First-principles data

Nd2EuVSe6 in Pnn2 by DFT (r2SCAN) (remark: 4f moments left out; the magnetic order is undecided) → magnetic moment 0.42 μB/atom
La3InO6 in R3 by DFT (r2SCAN) → magnetic moment 0.00 μB/atom
TiCo2Pt in Fm-3m by DFT (r2SCAN) → magnetic moment 0.70 μB/atom
Zn2TiWN4 in R3m by DFT (r2SCAN) → magnetic moment 0.00 μB/atom
Rb2PdSe2 in Immm by r²SCAN+rVV10 → magnetic moment 0.00 μB/atom
RhVOF4 in P-1 by r²SCAN+U (remark: the magnetic order is undecided) → magnetic moment 0.29 μB/atom
Pb5Ti6SnO18 in C2/m by r²SCAN+rVV10 → magnetic moment 0.00 μB/atom
Nb7C2 in R-3m by DFT (r2SCAN) → magnetic moment 0.00 μB/atom
YRuO4(O2)Cl in P2/m by r²SCAN+rVV10 (remark: the magnetic order is undecided) → magnetic moment 0.11 μB/atom
Ni2TeS2 in Pmn2_1 by r²SCAN+rVV10 → magnetic moment 0.00 μB/atom
ReRuOsIr in Amm2 by DFT (r2SCAN) → magnetic moment 0.00 μB/atom
ordered InTe0.5Se2.5 in P3m1 by r²SCAN+rVV10 → magnetic moment 0.00 μB/atom
LiCu3Mn5O12 in I2_12_12_1 by hybrid DFT (HSE06) (remark: the magnetic order is undecided) → magnetic moment 0.71 μB/atom
beta-tin Ge in I4_1/amd by DFT (r2SCAN) → magnetic moment 0.00 μB/atom
Ti3Co2NiCuIn in Pmm2 by DFT (r2SCAN) (remark: the magnetic order is undecided) → magnetic moment 0.00 μB/atom
Ba2(SO5)(SO3) in Pm by DFT (r2SCAN) → magnetic moment 0.00 μB/atom